{"compound": "Sc4ZnGa", "space_group": "C2/m", "method": "DFT (r2SCAN)", "principal EFG component Vzz at the Zn site [×10²¹ V/m²]": -2.80, "ηQ(Zn)": 0.95, "Zn quadrupolar coupling constant CQ (absolute value) [MHz]": 8.27, "max. NQR freq. (Zn) [MHz]": 2.21, "principal EFG component Vzz at the Ga site [×10²¹ V/m²]": 2.72, "ηQ(Ga)": 0.26}